At the r2SCAN+rVV10 level, wurtzite Al0.75Sc0.25N with La on 8.33% of the cation sites ((0001) film at +3% biaxial strain, one quasi-random Al32Sc12La4N48 cell, single domain) shows an electronic (clamped-ion) part of the piezoelectric coefficient e33 of -0.36 C/m², an internal-strain part of the piezoelectric stress constant e33 of 3.48 C/m² and an unrelaxed-ion elastic constant C33 of 332 GPa.